According to PBEsol, Rh4Co6NiRu [P-1] has an energy of mixing from Rh2Co3Ni and Rh2Co3Ru in the C2/m structure of 9.444 meV/atom, a Poisson's ratio (Hill average) of 0.280, a longitudinal speed of sound in a polycrystal of 6.227 km/s, a transverse speed of sound in a polycrystal of 3.444 km/s and an elastic Debye temperature of 501.2 K.